When rhombohedral Sc4Ru3Ga in #166 is calculated with WC, the density of states within about 0.2 eV of the Fermi level is 0.490 states/eV per atom.

When the (11-20) surface of Ni2CuAl4 in R-3m (6.1 Å film) is calculated with DFT (r2SCAN), the mean distance to the nearest neighbour is 2.427 Å, the distance between the film's outermost nuclei is 4.245 Å and the shortest distance between two atoms is 2.339 Å.